## orthorhombic PtSi [Pnma, no. 62], applied [001]–[100] shear of +4.5%
GGA-PBE results
density of states within about 0.2 eV of the Fermi level: 0.237 states/eV per atom
energy relative to the unstrained cell: 8.724 meV/atom
shear stress: 4.049 GPa

## Sc2Ni2SnSe [R3m, no. 160], at the lattice parameters of Sc2Ni2SnTe
GGA-PBE results
remark: doubtful
density of states within about 0.2 eV of the Fermi level: 0.115 states/eV per atom